First-principles data

[DFT (r2SCAN)] YIrAl4 (space group Cmcm, #63): total DOS at the Fermi energy calculated with SOC = 0.28 per eV per atom, E_coh with spin-orbit coupling = 4.87 eV per atom
[DFT (r2SCAN)] CaIrGaAl (space group Cmc21): number of 3p electrons per aluminum atom in filled states = 2.2, centroid of the occupied Al 3p PDOS (EF = 0) = -3.16 eV